Simulation summary

Calculations on HfZrS4 [P-3m1] (+4.5% biaxial strain in the (0001) plane) with SevenNet-l3i5+D3(BJ) (machine-learned potential) yield a lowest zone-centre optic mode frequency (negative when imaginary) of 29.62 cm-1.